First-principles data

## Ni<sub>2</sub>CuSn (100) surface [Ama2, orthorhombic], film 4.2 angstroms in thickness
GGA-PBEsol results
surface energy per unit area: 1.37 J m⁻²

## Hg3SSeTe(11-20) surface [P3m1], film thickness 8.9 Å
Stillinger-Weber (force field) results
surface energy per unit area: 0.49 J m⁻²

## CoAl<sub>6</sub> (001) surface [C2/m, monoclinic], film 12.7 angstroms in thickness
r2SCAN meta-GGA results
remark: doubtful: it includes the strain energy of another functional's geometry
surface energy per unit area: 1.03 J m⁻²

## Ga3AsSb2 [P3m1], (11-20) surface, 6.3 Å film
PET-OMat-S (machine-learned potential) results
surface energy per unit area: 0.46 J m⁻²